Computed values

compound; symmetry; system; method; remark; specific surface energy [J/m2]
(11-22) Ti4VSi3 surface; P-31m; -; r²SCAN; -; 2.23
ScSbS3; R3m; (01-18) surface; r2SCAN+D4; -; 0.46
NiGeSb; Pbca; (010) surface, no spin; r2SCAN+rVV10; -; 0.96
Li3NbO4; I-43m; (310) surface; r²SCAN; -; 0.83
DyPd7Au4; P-1; (12-2) surface; RPBE; -; 0.86
LaNiZn; P-62m; (20-21) surface, no spin; r²SCAN; -; 1.03
(0 1 0) Sc7Ir2S2 surface; Imm2; -; r²SCAN; -; 1.03
(1 1 0) full-Heusler Li2TlBi surface; -; -; r2SCAN+rVV10; -; 0.52
Ca3Pd2Ga9; Immm; (100) surface; r²SCAN; -; 1.04
LaRh5P2; Immm; (121) surface; r²SCAN; -; 1.60
(1 1 4) Zn8PbGe3Si4P16 surface; I-4; -; r²SCAN; -; 0.93
(3 1 0) Ta4CoBe surface; I422; nonmagnetic calculation; r²SCAN; -; 2.92
(1 1 0) thiospinel MgCr2S4 surface; -; -; r²SCAN; -; 1.04
(10-11) Ga4GeC4 surface; P63mc; -; r²SCAN; may be polar; 1.72
(0 1 1) Zr2CoCuGe2 surface; Pmc21; -; r2SCAN+rVV10; -; 2.06
AgPt5Se8; F-43m; (100) surface; r²SCAN; -; 0.60